Computed values

At the r²SCAN level, Mg2AlSn (P2_1/m) shows a reflectance at a wavelength of 450 nm of 72 %, a reflectance at a wavelength of 550 nm of 67 %, a reflectance at a wavelength of 633 nm of 62 % and a reflectance at a wavelength of 650 nm of 60 %. At the r²SCAN level, ScCu4Zn2 (I4/mmm) shows a reflectance at a wavelength of 450 nm of 46 %, a reflectance at a wavelength of 550 nm of 60 %, a reflectance at a wavelength of 633 nm of 69 % and a reflectance at a wavelength of 650 nm of 70 %. At the r²SCAN level, BaCu3P3 (Pm-3n) shows a reflectance at a wavelength of 450 nm of 12 %, a reflectance at a wavelength of 550 nm of 66 %, a reflectance at a wavelength of 633 nm of 74 % and a reflectance at a wavelength of 650 nm of 73 %. At the r²SCAN level, LaPt5Sn2 (Immm) shows a reflectance at a wavelength of 450 nm of 50 %, a reflectance at a wavelength of 550 nm of 58 %, a reflectance at a wavelength of 633 nm of 58 % and a reflectance at a wavelength of 650 nm of 59 %. According to r2SCAN+rVV10, Ca2AgBi (P4/mmm) has a reflectance at a wavelength of 450 nm of 45 %, a reflectance at a wavelength of 550 nm of 43 %, a reflectance at a wavelength of 633 nm of 46 % and a reflectance at a wavelength of 650 nm of 48 %. According to r²SCAN, Mg3Pt12Al (P4/mmm) has a reflectance at a wavelength of 450 nm of 66 %, a reflectance at a wavelength of 550 nm of 67 %, a reflectance at a wavelength of 633 nm of 60 % and a reflectance at a wavelength of 650 nm of 59 %. At the r2SCAN+rVV10 level, CaY2Bi2 (P4/mbm) shows a reflectance at a wavelength of 450 nm of 39 %, a reflectance at a wavelength of 550 nm of 39 %, a reflectance at a wavelength of 633 nm of 40 % and a reflectance at a wavelength of 650 nm of 41 %. According to r²SCAN, Nb6RhSn (Pm-3) has a reflectance at a wavelength of 450 nm of 61 %, a reflectance at a wavelength of 550 nm of 66 %, a reflectance at a wavelength of 633 nm of 66 % and a reflectance at a wavelength of 650 nm of 67 %.